trigonal SrYZn2Ga2 intermetallic (P-3m1, trigonal) by LDA (VWN) -> density of states within about 0.2 eV of the Fermi level 0.416 states/eV per atom
tetragonal AuInSn intermetallic (P4mm, tetragonal), P = 4 GPa by DFT-LDA -> density of states within about 0.2 eV of the Fermi level 0.406 states/eV per atom
monoclinic Nb2Fe7 intermetallic (C2/m, monoclinic), cell parameters taken from Hf2Fe7 by DFT (PBEsol) -> density of states within about 0.2 eV of the Fermi level 1.153 states/eV per atom, spin polarisation near the Fermi level -30.68 %, largest spin moment on one atom 2.116 μB
orthorhombic Mo3Ni5 intermetallic (Pmm2, orthorhombic) by WC -> density of states within about 0.2 eV of the Fermi level 1.176 states/eV per atom